H_i defect in amorphous In-Ga oxide, cation ratio In:Ga = 2:1 (180-atom model no. 8) was studied in r2SCAN (remark: a learned potential made the glass; the activation energy is too high, to judge by measurements), where its long-range diffusion barrier relative to the most stable site, q = +1 equals 1.44 eV.